- amorphous HfO2 film surface with an areal OH density of 6.7/nm², reaction HfCl4 → HfCl3* + Cl* at a full inhibitor layer of butyl(dimethylamino)dimethylsilane (bound by SiMe2(nBu)(NMe2) + H* → SiC6H15* + C2H7N; 2.5 per nm²), A = 1.19 nm² per cell: rev-vdW-DF2//r²SCAN+rVV10 (remark: not checked against measurements; in the adsorbed product the ligand only bridges to the surface; one patch of a glass that a learned potential made; other bonds change too) energy of the adsorbed products relative to the separated reactants -1.21 eV